- TaAs in I4_1md, No. 109, free-standing 0.59 nm thick (001) film, 4 atomic layers thick, inequivalent surfaces, Ta-terminated top covered by an ordered oxygen overlayer at 8.4 atoms nm⁻²: r²SCAN (remark: not checked against measurements; for the clean film: magnetic here, unlike the bulk, perhaps spuriously) adsorption energy per O atom (against ½ O2, negative if bound, without zero-point energy) -4.94 eV
- Al3Sc in Pm-3m, No. 221, free-standing 1.3 nm thick (110) film, 9 atomic layers, Al-terminated on both sides, ordered O adlayer of 4.2 atoms/nm² on the top surface: PBEsol on rescaled r2SCAN geometries (remark: not checked against measurements) adsorption energy per O atom (against ½ O2, negative if bound, without zero-point energy) -4.15 eV
- CuAl2 in I4/mcm, No. 140, free-standing 0.75 nm thick (101) film, 12 atomic layers thick, terminated on each side by Al 0.34 Å above the next Cu plane before relaxation, ordered top-side O adsorption at 4.3×10¹⁴ atoms/cm²: PBEsol on rescaled r2SCAN geometries (remark: not checked against measurements) adsorption energy per O atom (against ½ O2, negative if bound, without zero-point energy) -3.90 eV
- Pt in Fm-3m, No. 225, free-standing 0.68 nm thick (111) film, slab of 3 atomic layers, ordered O adlayer (7.5 atoms/nm²) on the top surface: RPBE on rescaled PBEsol geometries (remark: not checked against measurements) adsorption energy per O atom (against ½ O2, negative if bound, without zero-point energy) -0.80 eV